Calculated properties

Compound  Case  Theory  Remark  Result
gas-phase oxidative addition RhCp + HF → RhHCpF  -  transition-state theory with Eckart tunneling on PW6B95-D3(BJ)//ωB97X-D3(BJ)  the same calculation in ωB97M-V missed its lab check on rates; needs a change of spin, so may be far slower; may be far slower at low pressure  common logarithm of the limiting high-pressure second-order rate constant in cm³/(molecule·s) at 100 °C via the singlet pathway -16.7; common logarithm of the limiting high-pressure second-order rate constant in cm³/(molecule·s) at 200 °C via the singlet pathway -15.8; common logarithm of the limiting high-pressure second-order rate constant in cm³/(molecule·s) at 300 °C via the singlet pathway -15.3; common logarithm of the limiting high-pressure second-order rate constant in cm³/(molecule·s) at 400 °C via the singlet pathway -14.8
gas-phase oxidative addition Ru(cymene) + HF → RuH(cymene)F  cymene: p-cymene  transition-state theory with Eckart tunneling on PBE0-D3(BJ)//ωB97X-D3(BJ) (ωB97X-V for some structures)  the same calculation in ωB97M-V missed its lab check on rates; needs a change of spin, so may be far slower; may be far slower at low pressure  common logarithm of the limiting high-pressure second-order rate constant in cm³/(molecule·s) at 100 °C via the triplet pathway -15.6; common logarithm of the limiting high-pressure second-order rate constant in cm³/(molecule·s) at 200 °C via the triplet pathway -15.0; common logarithm of the limiting high-pressure second-order rate constant in cm³/(molecule·s) at 300 °C via the triplet pathway -14.5; common logarithm of the limiting high-pressure second-order rate constant in cm³/(molecule·s) at 400 °C via the triplet pathway -14.2
homogeneous gas reaction in which Rh(CH2CHCH2)(CO)2 oxidatively adds CH3OH to afford RhH(CH2CHCH2)(CH3O)(CO)2  -  transition-state theory with Eckart tunneling on ωB97M-V//ωB97X-D3(BJ)  this method missed its lab check on rates; may be far slower at low pressure  log₁₀ of the rate coefficient in cm³ molecule⁻¹ s⁻¹ at 100 °C in the high-pressure limit -38.4; log₁₀ of the rate coefficient in cm³ molecule⁻¹ s⁻¹ at 200 °C in the high-pressure limit -33.4; log₁₀ of the rate coefficient in cm³ molecule⁻¹ s⁻¹ at 300 °C in the high-pressure limit -30.1; log₁₀ of the rate coefficient in cm³ molecule⁻¹ s⁻¹ at 400 °C in the high-pressure limit -27.8
gas-phase protolysis TiCpCl3 + HI → TiCl3I + CpH  -  transition-state theory with Eckart tunneling on PBE0-D3(BJ)//ωB97X-D3(BJ)  the same calculation in ωB97M-V missed its lab check on rates  log₁₀ of the rate coefficient in cm³ molecule⁻¹ s⁻¹ at 100 °C in the high-pressure limit -34.0; log₁₀ of the rate coefficient in cm³ molecule⁻¹ s⁻¹ at 200 °C in the high-pressure limit -30.0; log₁₀ of the rate coefficient in cm³ molecule⁻¹ s⁻¹ at 300 °C in the high-pressure limit -27.3; log₁₀ of the rate coefficient in cm³ molecule⁻¹ s⁻¹ at 400 °C in the high-pressure limit -25.4
gas-phase ligand-exchange reaction InHCl2 + SiH4 → InH2Cl + SiH3Cl  -  transition-state theory with Eckart tunneling on CCSD(T)//ωB97X-D3(BJ)  not checked against measurements; its basis overbinds saddles with such heavy atoms, so the barrier is probably too low  log₁₀ of the rate coefficient in cm³ molecule⁻¹ s⁻¹ at 100 °C in the high-pressure limit -24.7; log₁₀ of the rate coefficient in cm³ molecule⁻¹ s⁻¹ at 200 °C in the high-pressure limit -22.3; log₁₀ of the rate coefficient in cm³ molecule⁻¹ s⁻¹ at 300 °C in the high-pressure limit -20.6; log₁₀ of the rate coefficient in cm³ molecule⁻¹ s⁻¹ at 400 °C in the high-pressure limit -19.5
the gas-phase oxidative addition WCp2 + HCl → WHCp2Cl  -  transition-state theory with Eckart tunneling on ωB97M-V//ωB97X-D3(BJ)  this method missed its lab check on rates; needs a change of spin, so may be far slower; overstated, as the saddle lies below the reactants; may be far slower at low pressure; strong spin-orbit coupling is left out  common logarithm of the limiting high-pressure second-order rate constant in cm³/(molecule·s) at 100 °C via the triplet pathway -11.8; common logarithm of the limiting high-pressure second-order rate constant in cm³/(molecule·s) at 200 °C via the triplet pathway -11.9; common logarithm of the limiting high-pressure second-order rate constant in cm³/(molecule·s) at 300 °C via the triplet pathway -12.1; common logarithm of the limiting high-pressure second-order rate constant in cm³/(molecule·s) at 400 °C via the triplet pathway -12.1
gas-phase reaction between SiHCl3 and GeH3 yielding SiHCl2 and GeH3Cl by abstraction  -  transition-state theory with Eckart tunneling on PW6B95-D3(BJ)//ωB97X-D3(BJ)  -  log₁₀ of the rate coefficient in cm³ molecule⁻¹ s⁻¹ at 100 °C in the high-pressure limit -23.0; log₁₀ of the rate coefficient in cm³ molecule⁻¹ s⁻¹ at 200 °C in the high-pressure limit -20.8; log₁₀ of the rate coefficient in cm³ molecule⁻¹ s⁻¹ at 300 °C in the high-pressure limit -19.3; log₁₀ of the rate coefficient in cm³ molecule⁻¹ s⁻¹ at 400 °C in the high-pressure limit -18.2
gas-phase abstraction pathway from Sn(CH3)4 + O to Sn(CH2)(CH3)3 + OH  -  transition-state theory with Eckart tunneling on CCSD(T)//ωB97X-D3(BJ)  this method's rates of abstraction were about tenfold off measurements; its basis overbinds saddles with such heavy atoms, so the barrier is probably too low  log₁₀ of the rate coefficient in cm³ molecule⁻¹ s⁻¹ at 100 °C in the high-pressure limit -15.0; log₁₀ of the rate coefficient in cm³ molecule⁻¹ s⁻¹ at 200 °C in the high-pressure limit -14.3; log₁₀ of the rate coefficient in cm³ molecule⁻¹ s⁻¹ at 300 °C in the high-pressure limit -13.7; log₁₀ of the rate coefficient in cm³ molecule⁻¹ s⁻¹ at 400 °C in the high-pressure limit -13.3